Calculated properties

Task: estimate the DFT (r2SCAN) result for La3Rh2Au2Ge4 (Immm).
Answer: number of 5d electrons per lanthanum atom in filled states 2.1, centroid of the occupied La 5d PDOS (E_F = 0) -2.55 eV, number of 4f electrons per lanthanum atom in filled states 0.2, centroid of the occupied La 4f PDOS (E_F = 0) -2.03 eV, number of 4d electrons per rhodium atom in filled states 8.3 and centroid of the occupied Rh 4d PDOS (E_F = 0) -2.95 eV

Task: estimate the DFT (r2SCAN) result for skutterudite CeRu4P12.
Answer: single-crystal elastic constant C11 332 GPa, single-crystal elastic constant C12 95.3 GPa and single-crystal elastic constant C44 120 GPa